Calculated properties

According to r2SCAN with HSE06 band edges, Va_Ag in Ag₃AsS₄ [Pmn2₁, no. 31] (site 4b at 0.23 0.31 0.46, in the growth that favours it most) has a formation energy in the 0 charge state with the Fermi level at the valence band maximum of 1.08 eV and a formation energy in the -1 charge state with the Fermi level at the valence band maximum of 1.21 eV.
According to r2SCAN with HSE06 band edges, Va_Se in HgBeSe₂ [Pna2₁, no. 33] (site 4a at 0.11 0.15 0.6, in the growth that favours it most) has a formation energy in the +2 charge state with the Fermi level at the valence band maximum of 0.02 eV, a formation energy in the 0 charge state with the Fermi level at the valence band maximum of 1.48 eV, a formation energy in the -1 charge state with the Fermi level at the valence band maximum of 3.25 eV and a formation energy in the -2 charge state with the Fermi level at the valence band maximum of 4.79 eV.
According to r2SCAN with HSE06 band edges, Ge_In in MgZrIrIn [F4̄3m, no. 216] (in the growth that favours it most) has a formation energy in the +1 charge state with the Fermi level at the valence band maximum of 0.34 eV and a formation energy in the 0 charge state with the Fermi level at the valence band maximum of 1.44 eV.
According to r2SCAN with HSE06 band edges, Oᵢ in Sr(NO₃)₂ [Pa3̄, no. 205] (in equilibrium with the phases into which the crystal would decompose) has a formation energy in the +1 charge state with the Fermi level at the valence band maximum of 1.21 eV, a formation energy in the 0 charge state with the Fermi level at the valence band maximum of 2.95 eV, a formation energy in the -1 charge state with the Fermi level at the valence band maximum of 6.66 eV and a formation energy in the -2 charge state with the Fermi level at the valence band maximum of 10.98 eV.
According to r2SCAN with HSE06 band edges, Snᵢ in chalcopyrite BeSnAs₂ (in the growth that favours it most) (remark: further charges may be stable) has a formation energy in the +4 charge state with the Fermi level at the valence band maximum of 3.37 eV, a formation energy in the +3 charge state with the Fermi level at the valence band maximum of 3.02 eV, a formation energy in the +2 charge state with the Fermi level at the valence band maximum of 3.31 eV, a formation energy in the +1 charge state with the Fermi level at the valence band maximum of 4.15 eV and a formation energy in the 0 charge state with the Fermi level at the valence band maximum of 4.24 eV.
At the r2SCAN with HSE06 band edges level, O_Se in pyrite-type MgSe₂ (in the growth that favours it most) shows a formation energy in the 0 charge state with the Fermi level at the valence band maximum of 2.42 eV, a formation energy in the -1 charge state with the Fermi level at the valence band maximum of 3.56 eV and a formation energy in the -2 charge state with the Fermi level at the valence band maximum of 5.02 eV.
At the r2SCAN with HSE06 band edges level, Oᵢ in Na₂UO₂(P₂O₇) [Pna2₁, no. 33] (in the growth that favours it most) shows a formation energy in the +2 charge state with the Fermi level at the valence band maximum of 1.46 eV, a formation energy in the +1 charge state with the Fermi level at the valence band maximum of 1.27 eV, a formation energy in the 0 charge state with the Fermi level at the valence band maximum of 2.60 eV, a formation energy in the -1 charge state with the Fermi level at the valence band maximum of 5.74 eV and a formation energy in the -2 charge state with the Fermi level at the valence band maximum of 8.58 eV.
According to r2SCAN with HSE06 band edges, C_N in BaSi₂O₂N₂ [Pbcn, no. 60] (in the growth that favours it most) has a formation energy in the +1 charge state with the Fermi level at the valence band maximum of 1.41 eV, a formation energy in the 0 charge state with the Fermi level at the valence band maximum of 2.15 eV and a formation energy in the -1 charge state with the Fermi level at the valence band maximum of 4.42 eV.
At the r2SCAN with HSE06 band edges level, Al_Si in wurtzite-stannite Cu₂MgSiS₄ (in the growth that favours it most) shows a formation energy in the 0 charge state with the Fermi level at the valence band maximum of 1.26 eV and a formation energy in the -1 charge state with the Fermi level at the valence band maximum of 1.47 eV.
According to r2SCAN+rVV10 with HSE06 band edges, N_Te in kesterite-type Cu₂ZnGeTe₄ (in the growth that favours it most) has a formation energy in the 0 charge state with the Fermi level at the valence band maximum of 2.89 eV and a formation energy in the -1 charge state with the Fermi level at the valence band maximum of 2.92 eV.
At the r2SCAN with HSE06 band edges level, Va_O in Y₃BiO₇ [P1̄, no. 2] (site 2i at 0.45 0.36 0.66, in equilibrium with the phases into which the crystal would decompose) (remark: further charges may be stable) shows a formation energy in the +2 charge state with the Fermi level at the valence band maximum of -2.41 eV, a formation energy in the +1 charge state with the Fermi level at the valence band maximum of -0.37 eV and a formation energy in the 0 charge state with the Fermi level at the valence band maximum of 1.34 eV.
At the r2SCAN with HSE06 band edges level, Hᵢ in CuAu-ordered GaAlAs₂ (in the growth that favours it most) shows a formation energy in the +1 charge state with the Fermi level at the valence band maximum of 1.35 eV and a formation energy in the -1 charge state with the Fermi level at the valence band maximum of 2.97 eV.
According to r2SCAN with HSE06 band edges, Zn on In's site in AgMg2InS4 [I-42m] (in the growth that favours it most) (remark: further charges may be stable) has a formation energy in the +1 charge state with the Fermi level at the valence band maximum of 0.79 eV and a formation energy in the -1 charge state with the Fermi level at the valence band maximum of 1.95 eV.
At the r2SCAN+rVV10 with HSE06 band edges level, Al_Zn in MgZnTe₂ [I4̄2d, no. 122] (in the growth that favours it most) (remark: further charges may be stable) shows a formation energy in the +1 charge state with the Fermi level at the valence band maximum of -1.23 eV and a formation energy in the -1 charge state with the Fermi level at the valence band maximum of 3.56 eV.
According to r2SCAN with HSE06 band edges, interstitial In in In2TeO6 [P321] (in the growth that favours it most) (remark: further charges may be stable) has a formation energy in the +3 charge state with the Fermi level at the valence band maximum of -3.97 eV.
According to r2SCAN+rVV10 with HSE06 band edges, erbium replacing palladium in PdSe2O5 [C2/c] (in equilibrium with the phases into which the crystal would decompose) (remark: further charges may be stable) has a formation energy in the +1 charge state with the Fermi level at the valence band maximum of 0.37 eV and a formation energy in the 0 charge state with the Fermi level at the valence band maximum of 2.26 eV.